DFT results

[r²SCAN+rVV10] Si(100)-(2×1):Br with one Br on each dimer atom, etch step (*Si)2SiBr2 + F(g) → (*Si)SiBr2F + *Si• (F• breaking the Si-Si back bond; once the site has reacted with 1 Br2), 1.18 nm² cell (remark: not checked against measurements; includes the strain of a crowded layer; its electronic state is in doubt; one ligand starts as a bridge to another atom; other bonds change too): energy of the product relative to the separated reactants = -3.90 eV
[rev-vdW-DF2] reaction 11/3 TiSi2(s) + Ti(C6H6)2(g) → 22/3 SiC(s) + 14/3 TiC(s) + 6 H2(g) (remark: this method missed its lab check, putting depositions too far uphill): reaction energy without zero-point or thermal corrections = -7.34 eV, Gibbs free energy change at 200 °C for gaseous reactants and products each at 1 bar = -10.82 eV, Gibbs free energy change at 300 °C for gaseous reactants and products each at 1 bar = -11.26 eV, Gibbs free energy change at 400 °C for gaseous reactants and products each at 1 bar = -11.71 eV
[GGA-PBEsol] interstitial C at the asymmetric 35.4° grain boundary (1 -4 1)/(-11 -4 5) (Σ27) in fcc Cu, site ranked 2 of 65 from the most stable by a learned potential, 1.23 solute atoms per nm² (remark: not checked against measurements): segregation energy E_seg, referenced to the lowest-energy site in bulk Cu (negative means segregation is favorable) = -0.97 eV
[PBEsol on HSE06 geometries] beta-silicon nitride, B–P defect pair (B_Si–P_Si), charge +1, spin 1/2, about C1 symmetry, nucleus: N with 1 B at 1.71 Å and 2 Si at 1.82 Å, with the most spin: a_iso(¹⁴N) = 16.3 MHz, axial part b of the ¹⁴N hyperfine interaction (A∥ = a_iso + 2b) = 24.8 MHz, ¹⁴N nuclear quadrupole coupling constant = 1.26 MHz, net unpaired spin inside the atomic Voronoi polyhedron = 0.501 electrons
[r²SCAN+rVV10//rev-vdW-DF2] CHNC(CH3)NC* dissociation to CNC(CH3)NC* + H* at the (0001) surface of cobalt (remark: not checked against measurements): reaction energy relative to isolated adsorbed species, without coadsorbate interactions = -0.60 eV
[B2GP-PLYP-D3(BJ)//ωB97X-D3(BJ)] gas-phase dissociative ionization e⁻ + GeH3(OiPr) → GeH2(OiPr) + H⁺ + 2 e⁻ (remark: not checked against measurements): thermodynamic threshold (T = 0 K) = 17.00 eV
[rev-vdW-DF2] the reaction SiH3SiH2* → SiH3* + SiH2* on Ru(10-15) (remark: this method missed its lab check; an adsorbate has partly split; a lower path, on which other bonds change too, may exist): activation energy (Ea) relative to the adsorbed reactant state = 0.30 eV
[transition-state theory on ωB97M-V//r²SCAN+rVV10] amorphous SiO2 with 4.1×10¹⁴ OH/cm², WF6 adsorbed, 1.45 nm² cell, gas at 10 Pa (remark: not checked against measurements; one patch of a glass that a learned potential made; the slab has a lower form): log10(θ) at adsorption-desorption equilibrium for the intact molecule, 250 °C, reactions ignored = -7.3
[ωB97X-D3(BJ)] the product complex of the gas-phase ligand exchange ZrF4 + AlI3 → ZrF3I + AlFI2, singlet: distance between the Al and F atoms that become bonded in the reaction = 1.79 Å, Al-F MBO (bond formed on reaction) = 0.66
[r²SCAN] O at an interstitial site in amorphous In-Ga-Zn oxide (In:Ga:Zn = 4:1:1 at. ratio), at a site where it rests at charge 0 as a peroxide ion, with O bonded to In at 2.12 Å, Ga at 2.18 Å, and O bonded to Zn at 1.97 Å, In at 2.12 Å (remark: a learned potential made the glass; not checked against measurements, and a related check on crystals missed; a single hole may be bound too weakly; one site in one model; includes a lasting rearrangement of the glass; a lower form of another sort isn't counted): trap depth Ec − Et (0/-1) = 0.78 eV, trap depth Ec − Et (-1/-2) = 1.13 eV, trap level Et − Ev (0/-1) = 0.38 eV, trap level Et − Ev (-1/-2) = 0.03 eV
[HSE] O vacancy with extra NH, near the a-Al2O3/a-InGaZnO4 interface, 0.7 Å into the amorphous InGaZnO4 from interface 2 (remark: one site in one model; shallow levels aren't counted; the passivant doesn't stay bonded at the defect; includes a wider rearrangement of the stack): preferred charge state for a Fermi level at the valence band top of amorphous InGaZnO4 = 4 e, most stable charge state when EF lies at the CBM of a-InGaZnO4 = 0.00 e
[CCSD(T)//ωB97X-D3(BJ)] the gas-phase dissociation BMeI → BMe + I (remark: not checked against measurements): bond strength (BDE, 0 K) = 2.31 eV
[r²SCAN+rVV10 on rev-vdW-DF2 geometries] W(110) (clean surface), ordered monolayer of the alkyne C12H5F17 (R-C≡CH → RCC* + ½ H2, R = 1H,1H,2H,2H-perfluorodecyl), 2.83 molecules per nm², 1 per cell (remark: this kind of calculation missed its lab check; such changes were mostly too negative): work function shift relative to the uncoated surface = 0.25 eV
[r²SCAN-D4/SMD//B3LYP-D4] hydrolytic cleavage of the Ge–H bond in Ge(OH)3-H in liquid water, 3 further explicit waters, in pure water, associative path (remark: this method missed its lab check; the change with temperature is unreliable; ωB97M-V's barriers for Ge and SiGe are far above those from measured etch rates): log10 of the pseudo-first-order Eyring rate constant per bond in s⁻¹ at 80 °C in pure water = -5.7, log10 of the pseudo-first-order Eyring rate constant per bond in s⁻¹ at 160 °C in pure water = -3.8
[HSE] α-gallium(III) oxide, As on the Ga site (As_Ga) (remark: a further charge may be stable): highest stable charge state = 2 e, minimum stable charge state = 0.00 e
[harmonic transition-state theory on r²SCAN+rVV10//rev-vdW-DF2] dissociation of adsorbed MoCl4 into adsorbed MoCl3 and Cl on C2H5-precovered Mo(110) (3.6 C2H5 per nm²), 1.12 nm² cell (remark: the same calculation in rev-vdW-DF2 missed its lab check on clean surfaces' barriers; it may split as it lands; may be too fast, as any rise to the separated fragments isn't counted; further bonds break past the saddle): log10 k_fwd (s⁻¹) at 200 °C = 10.0, log10 k_fwd (s⁻¹) at 300 °C = 10.4, log10 k_fwd (s⁻¹) at 400 °C = 10.7
[optB88-vdW//rev-vdW-DF2] the reaction Cu(hfac)(vtms)* → Cu(hfac)* + vtms* on Al-terminated θ-CuAl2(001), hfac: hexafluoroacetylacetonate, vtms: vinyltrimethylsilane, SiC5H12 (remark: this method puts whole depositions too far uphill): reaction energy relative to isolated adsorbed species, without coadsorbate interactions = -0.97 eV
[LAK + defect scattering theory] AuAl (space group P21/m, No. 11), carbon displaced off-center from the gold lattice site, the 2e Au site whose nearest neighbor is Al at 2.61 Å, cell with β = 92° (remark: not checked against measurements; a host atom left its site as it relaxed; may depend on the cell's size): Δρ0,avg/c in the dilute limit = 29.0 μΩ cm per at.%
[CCSD(T) with measured sublimation enthalpies and rev-vdW-DF2's formation energy of the solid] reaction Ti(C6H6)2(g) + 6 AlH(CH3)2(g) → TiAl(s) + 5 Al(CH3)3(g) + 3/2 C6H6(g): ΔH(298 K) of reaction = -4.29 eV
[r²SCAN] zincblende indium phosphide, Au on the In site (Au_In), neutral, 2 unpaired electrons: nearest-neighbor Au–P distance = 2.41 Å, Au–P distance (2nd to 4th nearest P atoms) = 2.46 Å
[r²SCAN + T-matrix and Boltzmann transport] 4H-silicon carbide (space group P63mc, No. 186), Ge on the Si site (Ge_Si), 4H polytype, hexagonal (h) Si site, neutral, 1e20 defects/cm³ (remark: this method missed its lab check): average phonon-defect relaxation rate 1/τ at 2 THz, mass mismatch only = 0.20 ns⁻¹, average phonon-defect relaxation rate 1/τ at 3 THz, mass mismatch only = 1.3 ns⁻¹, average phonon-defect relaxation rate 1/τ at 4 THz, mass mismatch only = 5.7 ns⁻¹, average phonon-defect relaxation rate 1/τ at 6 THz, mass mismatch only = 100 ns⁻¹, average phonon-defect relaxation rate 1/τ at 8 THz, mass mismatch only = 120 ns⁻¹, average phonon-defect relaxation rate 1/τ at 12 THz, mass mismatch only = 56 ns⁻¹
[r²SCAN] amorphous mixed oxide of indium, gallium and zinc in the atomic proportions 2:2:1, O atom (of a hydroxyl; neighbours Ga at 1.83 Å (which has 4 O), In at 2.18 Å (5 O); H at 0.986 Å; 0.99 Å from the defect) at interstitial H (charge +1; as a hydroxyl; nearest metals Ga at 2.3 Å, Ga at 2.5 Å, Zn at 2.6 Å, In at 2.7 Å and Zn at 3.2 Å) (remark: such values missed their lab check; a learned potential made the glass): oxygen-17 quadrupolar coupling C_Q = 6.05 MHz, asymmetry parameter of the nuclear quadrupole interaction = 0.77
[r²SCAN-D4//ωB97X-D3(BJ)] electron-attachment-induced NH2 loss from gas-phase TiF2(NH2) giving TiF2⁻ (remark: not checked against measurements): thermodynamic threshold (T = 0 K) = 3.27 eV
[r²SCAN] low-density a-InGaZnO4 (ρ = 4.75 g/cm³), O atom (bonded to 3 Zn at 1.84 to 1.96 Å), defect-free, quenched sample 6 (remark: such values missed their lab check; a learned potential made the glass): oxygen-17 quadrupolar coupling C_Q = 4.64 MHz, asymmetry parameter of the nuclear quadrupole interaction = 0.45